First-principles data

tetragonal Ba₂AgZn₄Al₃ in #115, Ag-site Pb, site fraction 1/4 / r2SCAN+rVV10 / D(E) averaged from about 0.4 eV below to about 0.4 eV above EF 0.480 states/eV per atom
tetragonal BaFe₂As₂ in #139, Ba-site La, site fraction 1/5 / r2SCAN meta-GGA / D(E) averaged from about 0.4 eV below to about 0.4 eV above EF 0.748 states/eV per atom
triclinic Hf₃ZrTi₂N₆ in #1 / GAM / D(E) averaged from about 0.4 eV below to about 0.4 eV above EF 0.374 states/eV per atom
orthorhombic V₃C in #63, C-site S, site fraction 1/6 / DFT (PBEsol) / D(E) averaged from about 0.4 eV below to about 0.4 eV above EF 0.568 states/eV per atom
rhombohedral Ca₂PtAl₃ in #166, Ca-site Mg, Mg doping level: 6.25% / OFR2 / D(E) averaged from about 0.4 eV below to about 0.4 eV above EF 0.438 states/eV per atom
Li7Mn5O12 in P2/m, Ru substituting for Mn (site 1 of 3), 1 in 10 / DFT-LDA / D(E) averaged from about 0.4 eV below to about 0.4 eV above EF 0.298 states/eV per atom / spin polarization near the Fermi level -90.63 % / total magnetic moment per cell 23 μB / max. atomic spin moment ms 2.341 μB
Zr5Sb3 in P63/mcm, neutral Sb-on-Zr antisite (8-fold site), 48-atom cell / HSE06 hybrid DFT / D(E) averaged from about 0.4 eV below to about 0.4 eV above EF 0.653 states/eV per atom
TiPt4S4Se6 in P3m1 / vdW-DF-cx / D(E) averaged from about 0.4 eV below to about 0.4 eV above EF 0.250 states/eV per atom
AuCuSn3 in P-1 / DFT (PBEsol) / D(E) averaged from about 0.4 eV below to about 0.4 eV above EF 0.430 states/eV per atom
vacancy-ordered double perovskite K₂RuBr₆, neutral Ru-on-Br antisite, 36-atom supercell / r2SCAN meta-GGA / D(E) averaged from about 0.4 eV below to about 0.4 eV above EF 0.326 states/eV per atom / max. atomic spin moment ms 1.158 μB
trigonal BaScP₂O₈ in #164 / DFT-LDA / D(E) averaged from about 0.4 eV below to about 0.4 eV above EF 0.661 states/eV per atom
L1₂-ordered Pt₃Ag, Ag-site Y, site fraction 1/8 / DFT (PBEsol) / D(E) averaged from about 0.4 eV below to about 0.4 eV above EF 0.884 states/eV per atom
monoclinic HfZrTa₂Se₈ in #12 / optB88-vdW / D(E) averaged from about 0.4 eV below to about 0.4 eV above EF 0.386 states/eV per atom
hexagonal Hf₂TiAl₃ in #194 / HSE06 hybrid DFT / D(E) averaged from about 0.4 eV below to about 0.4 eV above EF 0.631 states/eV per atom
tetragonal Ag₂CuAlSe₄ in #82, Cu-site Co, site fraction 1/4 / DFT (PBEsol) / D(E) averaged from about 0.4 eV below to about 0.4 eV above EF 0.582 states/eV per atom / spin polarization near the Fermi level 4.26 % / max. atomic spin moment ms 1.454 μB
cubic Ba₂TaRuO₆ in #225, Ta-site In, site fraction 1/4 / r2SCAN+D3(BJ) / D(E) averaged from about 0.4 eV below to about 0.4 eV above EF 0.237 states/eV per atom / spin polarization near the Fermi level -93.54 % / total magnetic moment per cell 6 μB / max. atomic spin moment ms 1.039 μB